We ran phonons at Γ and the response to a field (r²SCAN+rVV10) on Mo2 Os1 Te4 in No. 2 (temperature: 600, bands: hse06, carriers: holes, doping: 19) and found that its static dielectric constant used in AMSET is 18.5 and its effective polar optical phonon energy is 21 meV.
When Se4 Sn2 Zr1 in No. 12 is calculated with phonons at Γ and the response to a field (r²SCAN+rVV10), the static dielectric constant used in AMSET is 20.6 and the effective polar optical phonon energy is 19 meV.
We ran phonons at Γ and the response to a field (r²SCAN) on stishovite (SiO2) (temperature: 300, bands: hse06, carriers: electrons, doping: 19) and found that its static dielectric constant used in AMSET is 10.6 and its effective polar optical phonon energy is 116 meV.
We ran phonons at Γ and the response to a field (r²SCAN+rVV10) on Ag3 Ge2 P6 Si3 in No. 217 (temperature: 900, bands: hse06, carriers: electrons, doping: 19) and found that its static dielectric constant used in AMSET is 18.7 and its effective polar optical phonon energy is 18 meV.
When BiRhSe in P213 (temperature: 600, bands: hse06, carriers: electrons, doping: 19) is calculated with phonons at Γ and the response to a field (r²SCAN+rVV10), the static dielectric constant used in AMSET is 34.6 and the effective polar optical phonon energy is 20 meV.
When Bi1 Nb3 Sb1 Te5 in No. 42 (temperature: 600, bands: hse06, carriers: holes, doping: 19) is calculated with phonons at Γ and the response to a field (r²SCAN+rVV10), the static dielectric constant used in AMSET is 25.8 and the effective polar optical phonon energy is 20 meV.
We ran phonons at Γ and the response to a field (r²SCAN+rVV10) on Bi4 Cu3 La3 in No. 220 (temperature: 300, bands: hse06, carriers: holes, doping: 19) and found that its static dielectric constant used in AMSET is 30.5 and its effective polar optical phonon energy is 15 meV.
When Hg1 S1 in No. 15 (temperature: 900, bands: hse06, carriers: electrons, doping: 19) is calculated with phonons at Γ and the response to a field (r²SCAN+rVV10), the static dielectric constant used in AMSET is 19.1 and the effective polar optical phonon energy is 17 meV.
When O8 Pd3 Sn1 in No. 14 (temperature: 900, bands: hse06, carriers: electrons, doping: 19) is calculated with phonons at Γ and the response to a field (r²SCAN), the static dielectric constant used in AMSET is 18.1 and the effective polar optical phonon energy is 50 meV.
We ran phonons at Γ and the response to a field (r²SCAN+rVV10) on S1 Se8 in No. 5 and found that its static dielectric constant used in AMSET is 11.0 and its effective polar optical phonon energy is 15 meV.
We ran phonons at Γ and the response to a field (r²SCAN+rVV10) on In1 Te6 Y3 in No. 36 (temperature: 900, bands: hse06, carriers: holes, doping: 19) and found that its static dielectric constant used in AMSET is 14.9 and its effective polar optical phonon energy is 21 meV.
When Ge2 In1 Na1 Sn3 in No. 18 (temperature: 300, bands: hse06, carriers: electrons, doping: 19) is calculated with phonons at Γ and the response to a field (r²SCAN), the static dielectric constant used in AMSET is 22.7 and the effective polar optical phonon energy is 11 meV.
When ZnAlSbTe in R3m is calculated with phonons at Γ and the response to a field (r²SCAN+rVV10), the static dielectric constant used in AMSET is 11.1 and the effective polar optical phonon energy is 28 meV.
We ran phonons at Γ and the response to a field (r²SCAN) on ordered Cd0.5Zn0.5Sb1.5As0.5 in No. 76 (temperature: 600, bands: hse06, carriers: electrons, doping: 19) and found that its static dielectric constant used in AMSET is 14.1 and its effective polar optical phonon energy is 16 meV.
We ran phonons at Γ and the response to a field (r²SCAN+rVV10) on Cs2KSb in P63/mmc (temperature: 600, bands: hse06, carriers: holes, doping: 19) and found that its static dielectric constant used in AMSET is 9.9 and its effective polar optical phonon energy is 12 meV.
When Al1 Te1 in No. 194 (temperature: 600, bands: hse06, carriers: holes, doping: 19) is calculated with phonons at Γ and the response to a field (r²SCAN+rVV10), the static dielectric constant used in AMSET is 8.5 and the effective polar optical phonon energy is 36 meV.
When Cd1 Cs4 Ga12 P4 Sb6 in No. 8 is calculated with phonons at Γ and the response to a field (r²SCAN), the static dielectric constant used in AMSET is 17.8 and the effective polar optical phonon energy is 21 meV.
When ordered Mg0.5Cd0.5Sb2 in No. 5 is calculated with phonons at Γ and the response to a field (r²SCAN+rVV10), the static dielectric constant used in AMSET is 21.1 and the effective polar optical phonon energy is 12 meV.
We ran phonons at Γ and the response to a field (r²SCAN+rVV10) on ordered KIn0.5Ga0.5Sn2 in No. 4 and found that its static dielectric constant used in AMSET is 21.8 and its effective polar optical phonon energy is 9 meV.
We ran phonons at Γ and the response to a field (r²SCAN) on Ga4 O8 Sn1 in No. 12 and found that its static dielectric constant used in AMSET is 9.7 and its effective polar optical phonon energy is 71 meV.
When ordered AgIn0.5Ga0.5Te2 in No. 82 (temperature: 600, bands: hse06, carriers: holes, doping: 19) is calculated with phonons at Γ and the response to a field (r²SCAN), the static dielectric constant used in AMSET is 12.3 and the effective polar optical phonon energy is 20 meV.
When Hg1 Te6 in No. 5 is calculated with phonons at Γ and the response to a field (r²SCAN+rVV10), the static dielectric constant used in AMSET is 37.9 and the effective polar optical phonon energy is 11 meV.
When S1 Se3 in No. 152 (temperature: 600, bands: hse06, carriers: holes, doping: 19) is calculated with phonons at Γ and the response to a field (r²SCAN), the static dielectric constant used in AMSET is 7.2 and the effective polar optical phonon energy is 15 meV.
When GaPON2 in P21 (temperature: 300, bands: hse06, carriers: electrons, doping: 19) is calculated with phonons at Γ and the response to a field (r²SCAN), the static dielectric constant used in AMSET is 6.9 and the effective polar optical phonon energy is 71 meV.